formula  space group  functional  formation energy per atom [eV per atom]  experimental value
CaAlC3  P6/mmm, #191  r²SCAN+rVV10  -0.18  -
TlLaOSe  P-3m1, #164  DFT (r2SCAN)  -2.28  -
RbCaGaF6  F-43m  DFT (PBE)  -3.11  -
TlCl  P4/nmm, #129  r²SCAN+rVV10  -1.18  TlCl (Pm-3m): formation enthalpy -204.1 kJ/mol (298 K)
Ta4VAs3P2  P63/mmc, #194  DFT (r2SCAN)  -0.78  -
Cd2AsBr  P-4m2, #115  DFT (r2SCAN)  -0.49  -
Cs4Pb5  P21, #4  DFT (r2SCAN)  -0.34  -
cubic perovskite KMnF3  Pm-3m, #221  DFT (PBE)  -2.56  -
Ra2TiReO6  P4mm, #99  r²SCAN+U  -2.79  -
Pt2Te3  P21/m, #11  optB86b-vdW  -0.24  -
Li4Ge7O16  R-3m, #166  DFT (PBEsol)  -1.85  -
Nb3PdB6  Amm2  DFT (r2SCAN)  -0.62  -
NaCa2Ta3O10  I-4m2, #119  r²SCANh  -3.14  -
YC6Te2  P-3m1  r²SCAN+rVV10  -0.37  -
TiO2  C2/m  DFT (r2SCAN)  -3.26  TiO2 (rutile, P42/mnm): formation enthalpy -220.1 kcal/mol
Lu2NbO5(OH)  P21, #4  DFT (r2SCAN)  -3.06  -